tetragonal tungsten bronze NaBa2Nb5O15 (P4bm) by DFT-r2SCAN => average Bader volume of Na 8.8 Å^3, average Bader volume of Ba 23.7 Å^3, average Bader volume of Nb 9.0 Å^3, average Bader volume of O 14.3 Å^3
CsCaTaS4 (P21/m) by r2SCAN+rVV10 shifted to the HSE06 gap => E_onset (direct absorption, α = 1/μm) 3.71 eV, theoretical absorption onset relative to the band gap 0.28 eV, E_onset (direct absorption, α = 10/μm) 3.85 eV, α_dir(589 nm) 0.00 per μm, η_max of an ideal 0.5 μm thick solar cell (direct transitions only) 0.6 %
Ag6(TeO6)(O2) (R-3) by DFT-r2SCAN => E_form -0.38 eV per atom
CuZnP2O7 (C2) by r2SCAN shifted to the HSE06 gap => E_onset (direct absorption, α = 1/μm) 4.06 eV, theoretical absorption onset relative to the band gap 0.10 eV, E_onset (direct absorption, α = 10/μm) 4.45 eV, α_dir(589 nm) 0.00 per μm, η_max of an ideal 0.5 μm thick solar cell (direct transitions only) 0.0 %
CaAlIrO6 (P-31c) by DFT-r2SCAN => free-carrier plasma frequency 0.43 eV, v_F,rms 0.77 ×10⁵ m/s, interconnect figure of merit ρλ 221 ×10⁻¹⁶ Ω m², lowest free-carrier plasma energy 0.30 eV, ħω_p (max) 0.48 eV, ρλ product along the best axis 184 ×10⁻¹⁶ Ω m²
Mg3Pt3Al (Cmmm) by DFT-r2SCAN => unscreened intraband plasma energy 5.55 eV, smallest principal Drude plasma energy ħω_p 4.27 eV, lowest plasmon energy 16.65 eV, plasmonic FOM (−Re ε/Im ε) at 633 nm 0.95, solar-weighted absorptance of an optically thick sample 31 %, luminous transmittance T_lum for a 10 nm thin film 41 %
Sc4TaCo5 (P4/mmm) by DFT-r2SCAN => logarithmic derivative of the magnetic moment with respect to volume 1.72, bulk modulus (K) 117 GPa
Zn3Ga (I4/mmm) by DFT-r2SCAN => width of the hyperbolic region 0.00 eV, average interband ε₂ between 800 and 2500 nm 35
FeSbS (Pbca) by DFT-r2SCAN => main component V_zz of the EFG tensor at Fe -6.43 ×10²¹ V/m², electric field gradient asymmetry η at the iron nucleus 0.14, main component V_zz of the EFG tensor at Sb 35.6 ×10²¹ V/m², electric field gradient asymmetry η at the antimony nucleus 0.18, magnitude of C_Q(Sb) 467 MHz, highest nuclear quadrupole resonance frequency of antimony 139 MHz
Ca2MgPt4Sn3 (P-4m2) by DFT-r2SCAN => colour parameter L* 80, colour parameter a* 1, b* coordinate in CIELAB colour space 14, C* value in CIELAB color space 14
Gd6Co2Al (Immm) by DFT-r2SCAN => average volume per atom 25.7 Å³ per atom
La5Np2S12 (C2/m) by r2SCAN+rVV10 => average volume per atom 27.4 Å³ per atom
Cs2PbCeSe4 (P2/m) by r2SCAN+rVV10 shifted to the HSE06 gap => theoretical absorption onset relative to the band gap 0.33 eV, E_onset (direct absorption, α = 10/μm) 1.98 eV, α_dir(589 nm) 9.8 per μm, η_max of an ideal 0.5 μm thick solar cell (direct transitions only) 25.2 %
ScHf2N3 (P-3m1) by DFT-r2SCAN => minimum Hf–N interatomic distance 2.24 Å, minimum Sc–N interatomic distance 2.27 Å
Er2Ru3Ge5 (Ibam) by DFT-r2SCAN => shear modulus 76.1 GPa, Young's modulus E 196 GPa, ν 0.29, density 9.62 g cm⁻³, bulk modulus (K) 151 GPa, universal anisotropy 0.13
YSn2 (Cmmm) by DFT-r2SCAN => 4d-projected local density of states at the Fermi level per eV per yttrium atom 0.42, 5s-projected local density of states at the Fermi level per eV per tin atom 0.034, 5p-projected local density of states at the Fermi level per eV per tin atom 0.29
CsKCuAs (P21/m) by r2SCAN+rVV10 => conduction-band density-of-states effective mass 0.64 m_e, N_C (300 K) 1.3e+19 cm^-3, energy separation to the next conduction band 0.60 eV, hole effective mass m_h* 1.1 m_e, DOS effective mass m*_DOS (holes) 1.1 m_e, N_V (300 K) 3.1e+19 cm^-3
C20H12F4N2 (P21/c) by r2SCAN+rVV10 => occupation n_2p per C atom 2.7, DOS-weighted average of E − E_VBM over occupied C 2p states -5.12 eV, occupation n_1s per H atom 0.7, DOS-weighted average of E − E_VBM over occupied H 1s states -5.99 eV, occupation n_2p per N atom 3.5, DOS-weighted average of E − E_VBM over occupied N 2p states -3.70 eV
ScMn3Pt4 (Pmma) by DFT-r2SCAN => minimum Mn–Pt interatomic distance 2.69 Å, minimum Sc–Pt interatomic distance 2.78 Å
K2UBr5 (Pnma) by r2SCAN+U => B/G ratio 1.76, longitudinal acoustic velocity 2.64 km s⁻¹, transverse elastic wave velocity v_t 1.50 km s⁻¹, Debye velocity 1.67 km s⁻¹, Debye temperature (Θ_D) 155 K, amorphous limit of the lattice thermal conductivity 0.31 W m-1 K-1
WPd3 (Pmmn) by DFT-r2SCAN => nearest-neighbour spacing d(Pd–Pd) 2.70 Å, minimum W–Pd interatomic distance 2.70 Å
ordered Hf0.25Ti0.75Mn (P4/mmm) by DFT-r2SCAN => magnitude of C_Q(Mn) 3.62 MHz, highest nuclear quadrupole resonance frequency of manganese 1.04 MHz
NiPd2O2(SeO4) (C2/c) by r2SCAN+U => mean-field critical temperature 21 K, Θ_CW -20 K
Ca2TiSiO6 (Fm-3m) by DFT-r2SCAN => conduction-band density-of-states effective mass 3.9 m_e, N_C (300 K) 1.9e+20 cm^-3, energy separation to the next conduction band 0.00 eV, hole effective mass m_h* 1.7 m_e, DOS effective mass m*_DOS (holes) 4.5 m_e, N_V (300 K) 2.4e+20 cm^-3